Calculations on trigonal TaV2C3 in P-3m1 with r²SCAN yield a largest atomic moment of 0.41 μB, a magnetisation of 0.00 T, a size of the spin polarisation at Fermi level of 0.00 % and a lead of parallel spins over the best other order of -7 meV per magnetic atom.
Calculations on Ta3VB8 in P6/mmm with r²SCAN (remark: the magnetic order is undecided) yield a largest atomic moment of 0.26 μB, a magnetisation of 0.00 T, a size of the spin polarisation at Fermi level of 0.00 % and a lead of parallel spins over the best other order of -1 meV per magnetic atom.